DFT results

1. KTlAl2Cl8 (No. 65): PET-MAD-S 1.6 (machine-learned potential) formation energy -1.68 eV/atom
2. CoPt2Ni (P3m1): DFT-PBEsol density 16.10 g/cm³, mean distance to the nearest neighbour 2.507 Å, lattice constant a 2.664 Å, lattice constant c 8.519 Å, mean distance from the Pt site to its 12 nearest neighbours 2.709 Å